With PBEsol, we obtain for monoclinic Ca2ZnO3 in C2/m, #12 a softest optical mode frequency at q = 0 (negative if unstable) of 91.67 cm-1.
Calculations on K2HgSnTe4 in I-42m (on the lattice of Rb2HgSnTe4) with PBEsol yield a softest optical mode frequency at q = 0 (negative if unstable) of 29.12 cm-1.
Calculations on orthorhombic S (sulphur) in Cmme, #67 (at 2 GPa) with HSE06+D3 yield a softest optical mode frequency at q = 0 (negative if unstable) of 74.22 cm-1.
With PET-OMat-S (machine-learned potential), we obtain for tetragonal BaZrN2 in I-42d, #122 a softest optical mode frequency at q = 0 (negative if unstable) of 99.74 cm-1.
With r2SCAN, we obtain for rhombohedral Ti3Mo2 in R-3m, #166 (+2% biaxial strain in the (0001) plane) a softest optical mode frequency at q = 0 (negative if unstable) of 149.9 cm-1.
Calculations on orthorhombic CoAsTe in Pmn2_1, #31 with SevenNet-0 (machine-learned potential) yield a softest optical mode frequency at q = 0 (negative if unstable) of 66.54 cm-1.
Calculations on trigonal Zr3S2Se4 in P-3m1, #164 (+2% biaxial strain in the (0001) plane) with PET-MAD-S 1.6+D3(BJ) (machine-learned potential) yield a softest optical mode frequency at q = 0 (negative if unstable) of 21.19 cm-1.
With PBEsol, we obtain for tetragonal NaMg2AlS4 in I-42m, #121 (-1.2% biaxial strain in the (100) plane) a softest optical mode frequency at q = 0 (negative if unstable) of 105.4 cm-1, an average high-frequency dielectric constant of 4.155 and a mean long-wavelength refractive index of 2.038.
With SevenNet-l3i5+D3(BJ) (machine-learned potential), we obtain for stannite Cu2CdSiTe4 in I-42m, #121 a softest optical mode frequency at q = 0 (negative if unstable) of 40.93 cm-1.
With AM05, we obtain for PdCuSc2 in Fm-3m a softest optical mode frequency at q = 0 (negative if unstable) of 91.06 cm-1.
Calculations on cubic VPt3 in Pm-3m, #221 (+1.5% uniaxial strain along [001]) with GAM yield a softest optical mode frequency at q = 0 (negative if unstable) of 122.1 cm-1.
With SevenNet-l3i5 (machine-learned potential), we obtain for orthorhombic Ag2CdSnS2Se2 in Fmm2, #42 a softest optical mode frequency at q = 0 (negative if unstable) of 34.19 cm-1.